Calculated properties

When the (001) face of Rh₂Cu₅ (C2/c, no. 15) (10.0 Å film) is calculated with PBEsol, the WF is 4.52 eV.
When TiCoSi (P4/nmm, no. 129) is calculated with LDA (remark: doubtful: the average over energy may be far from the value at the Fermi level itself, and can even change the other way), the electronic density of states near the Fermi level (within about 0.4 eV) is 0.758 states/eV per atom.
We ran HSE06 on a V_In⁰ center in Y₆In₂CO (Fm3̄m, no. 225) (30-atom cell) and found that its electronic density of states near the Fermi level (within about 0.4 eV) is 0.563 states/eV per atom.
When the (112̄0) face of Cr₃N (P6₃22, no. 182) (6.9 Å film) is calculated with HSE12s, the electronic density of states near the Fermi level (within about 0.2 eV) is 0.403 states/eV per atom.